First-principles data

formula	symmetry	system	method	remark	result
Au3PdPt2	P-3m1, #164	-	DFT-r2SCAN	-	DOS within ~0.4 eV of E_F 0.636 states/eV per atom; Γ-point frequency of the computational cell's topmost phonon branch 183.1 cm-1
PbSnFe2	Imm2, #44	-	DFT-HSE06	-	DOS within ~0.4 eV of E_F 0.328 states/eV per atom; spin polarization around the Fermi energy 3.35 %; maximum local spin moment 3.089 Bohr magnetons; excess enthalpy over a mechanical mixture of P6/mmm FeSn and P6/mmm FePb 6.766 meV/atom
Sn3Ni2Cu4Sb3	R32, #155	-	optB88-vdW	-	DOS within ~0.4 eV of E_F 0.409 states/eV per atom
Hg4Cd3ZnMg4	P-43m, #215	at the lattice parameters of Mg4ZnCd3In4	r2SCAN+SOC	-	DOS within ~0.4 eV of E_F 0.382 states/eV per atom
SnGeC	P3m1, #156	-	vdW-DF3-opt2	-	DOS within ~0.4 eV of E_F 0.313 states/eV per atom
Pt4S2Se5Te	P3m1	+0.5% biaxial strain in the (0001) plane	r2SCAN+D3(BJ)	-	DOS within ~0.4 eV of E_F 0.252 states/eV per atom; elastic strain energy 0.543 meV/atom; half-trace of the in-plane stress tensor (compression negative) 0.860 GPa
La2Au	Immm	-	DFT-r2SCAN	-	DOS within ~0.4 eV of E_F 1.339 states/eV per atom; unscreened plasma energy averaged over polarisation directions 3.936 eV; orientationally averaged ρλ figure of merit 12.49 10⁻¹⁶ Ω m²
PbSnNb10	C2/m, #12	-	DFT-PBEsol	-	DOS within ~0.4 eV of E_F 0.827 states/eV per atom
Ta2TiCo9	P-3m1	-1.5% biaxial strain in the (0001) plane	r2SCAN+SOC	-	DOS within ~0.4 eV of E_F 0.866 states/eV per atom; elastic strain energy 9.966 meV/atom; half-trace of the in-plane stress tensor (compression negative) -9.480 GPa
PtNiBa4	P2/m, #10	-	DFT-HSE06	-	DOS within ~0.4 eV of E_F 0.533 states/eV per atom; excess enthalpy over a mechanical mixture of R-3m Ba2Pt and R-3m Ba2Ni 2.000 meV/atom
Sc2Au2ZnCu	I4/mmm	-	DFT-r2SCAN	-	DOS within ~0.4 eV of E_F 0.282 states/eV per atom
PtNiLa2Si2	Pc, #7	-	DFT-r2SCAN	-	DOS within ~0.4 eV of E_F 0.665 states/eV per atom; Γ-point frequency of the computational cell's topmost phonon branch 320.5 cm-1; excess enthalpy over a mechanical mixture of I41md LaNiSi and I41md LaPtSi -0.071 meV/atom
La3PS2	C2/m	-	DFT-r2SCAN	-	DOS within ~0.4 eV of E_F 0.449 states/eV per atom; Γ-point frequency of the computational cell's topmost phonon branch 274.1 cm-1
Ni2HfB2	Fmmm, #69	-	DFT (LDA)	-	DOS within ~0.4 eV of E_F 0.543 states/eV per atom
AlCuNb4	I422, #97	-	AM05	-	DOS within ~0.4 eV of E_F 0.913 states/eV per atom
InCdCo4Ge4	C2/m, #12	-	DFT-PBEsol	-	DOS within ~0.4 eV of E_F 0.696 states/eV per atom; modulus of rigidity (Hill average) 44.21 GPa; Young's modulus (Voigt–Reuss–Hill average) 119.5 GPa; Γ-point frequency of the computational cell's topmost phonon branch 320.4 cm-1; Hill-averaged Poisson ratio 0.351; polycrystalline longitudinal elastic wave velocity v_l 4.772 km/s
BaZn2AlSi	Fmm2	-	vdW-DF3-opt2	-	DOS within ~0.4 eV of E_F 0.342 states/eV per atom
Sn3Co6V2Ti	Immm, #71	-	DFT-r2SCAN	-	DOS within ~0.4 eV of E_F 0.413 states/eV per atom; spin polarization around the Fermi energy 96.02 %; maximum local spin moment 1.226 Bohr magnetons
Cd2La	P6/mmm, #191	-	WC	-	DOS within ~0.4 eV of E_F 0.790 states/eV per atom
PdTi	P4/mmm, #123	-	DFT-PBEsol	-	DOS within ~0.4 eV of E_F 1.287 states/eV per atom; Γ-point frequency of the computational cell's topmost phonon branch 260.3 cm-1
Ta4ZrVN6	P-6	on the lattice of Ta4NbVN6	DFT-PBEsol	-	DOS within ~0.4 eV of E_F 0.163 states/eV per atom
TiMoSiC3	P3m1	-	DFT-PBEsol	-	DOS within ~0.4 eV of E_F 0.215 states/eV per atom; modulus of rigidity (Hill average) 60.65 GPa; Young's modulus (Voigt–Reuss–Hill average) 165.3 GPa; C11 295.4 GPa; C12 152.8 GPa; C13 168.9 GPa
ZnAl5V2	Cmmm, #65	-	AM05	-	DOS within ~0.4 eV of E_F 0.468 states/eV per atom
CoTa5	P4/mmm, #123	-	DFT-HSE06	-	DOS within ~0.4 eV of E_F 0.751 states/eV per atom
SnZrHf2Se4S4	C2/m, #12	-	DFT-r2SCAN	-	DOS within ~0.4 eV of E_F 0.144 states/eV per atom
Hf3NbPd8	C2/m	on the lattice of NbV3Pd8	DFT-PBEsol	-	DOS within ~0.4 eV of E_F 0.540 states/eV per atom
Al2B5N6P	R3m, #160	-	DFT (LDA)	-	DOS within ~0.4 eV of E_F 0.037 states/eV per atom
Al4Au4ZrHf3	Imm2, #44	-	DFT-PBEsol	doubtful: it relaxed to a cell whose proportions differ from the given one's by over 8%	DOS within ~0.4 eV of E_F 0.544 states/eV per atom; modulus of rigidity (Hill average) 68.36 GPa; Young's modulus (Voigt–Reuss–Hill average) 176.8 GPa; Γ-point frequency of the computational cell's topmost phonon branch 348.8 cm-1; excess enthalpy over a mechanical mixture of P-6m2 ZrAuAl and P-6m2 HfAuAl -0.918 meV/atom; Hill-averaged Poisson ratio 0.293
Ta2La5O12	C2/m, #12	-	HLE17	doubtful: a missing or small moment may come from starting with too little spin, or none	DOS within ~0.4 eV of E_F 0.876 states/eV per atom
AuAg4In	P2/m	-	vdW-DF-cx	-	DOS within ~0.4 eV of E_F 0.309 states/eV per atom
Mn6V3NbTa2	Cmmm, #65	+2% (010) biaxial strain	DFT-PBEsol	-	DOS within ~0.4 eV of E_F 0.541 states/eV per atom; elastic strain energy 11.49 meV/atom; half-trace of the in-plane stress tensor (compression negative) 7.073 GPa
SnCa8GeP2	I4/mmm, #139	-	DFT-HSE06	-	DOS within ~0.4 eV of E_F 0.332 states/eV per atom; modulus of rigidity (Hill average) 24.82 GPa; Young's modulus (Voigt–Reuss–Hill average) 61.70 GPa; Γ-point frequency of the computational cell's topmost phonon branch 224.5 cm-1; excess enthalpy over a mechanical mixture of P4/mmm Ca4GeP and P4/mmm Ca4SnP 3.240 meV/atom; Hill-averaged Poisson ratio 0.243